Within DFT (PBEsol), Ru2CuAl in I-4m2 is found to have a bulk modulus K of 229 GPa.